Simulation summary

[G0W0@r²SCAN] BeB₂C₂ (Pmmn, #59), start: r²SCAN: minimum direct band gap Eg (G0W0 on r2SCAN) = 1.78 eV, G₀W₀/r²SCAN gap difference Eg(direct) − Eg(fundamental) = 0.44 eV
[G0W0@r²SCAN] AgMg₂AlTe₄ (I-42m, #121), start: r²SCAN: minimum direct band gap Eg (G0W0 on r2SCAN) = 3.18 eV, G₀W₀/r²SCAN gap difference Eg(direct) − Eg(fundamental) = 0.00 eV